Computed values

formula  space group  method  remark  enthalpy of mixing ΔH<sub>mix</sub> with respect to pure Im-3m vanadium and Im-3m hafnium [meV atom⁻¹]
HfV  No. 221  HSE06  doubtful: it includes the strain energy of another functional's geometry  -434.2
HfV<sub>3</sub>  No. 225  MS2  doubtful: it includes the strain energy of another functional's geometry  128.7